## Ba2Fe3HP6O22 in P-1
r2SCAN+U shifted to the HSE06 gap results
onset of direct absorption at 1 per μm: 4.04 eV
theoretical onset above band gap: 0.02 eV
onset of direct absorption at 10 per μm: 4.38 eV
direct absorption at 589 nm: 0.00 per μm
efficiency of an ideal solar cell 0.5 μm thick by direct absorption: 0.0 %

## LaY2Mg3RhIr2 in Amm2
DFT (r2SCAN) results
elastic constant (C44): 33.8 GPa
elastic constant (C55): 49.1 GPa
elastic constant (C66): 45.3 GPa

## Ge$_{2}$RhRuYb in I$\bar{4}$m2, Mössbauer hyperfine parameters of 99Ru
DFT (r2SCAN) results
isomer shift against Ru metal (Ru): -0.48 mm/s
quadrupole coupling (Ru): 0.09 mm/s
field gradient Vzz (Ru): 1.12 ×10²¹ V/m²
field gradient's asymmetry (Ru): 0.00

## AlCuFeSe$_{4}$ in P4$_{1}$22
DFT (r2SCAN) results
band centre from the Fermi level (filled shells, Se 4p): -3.43 eV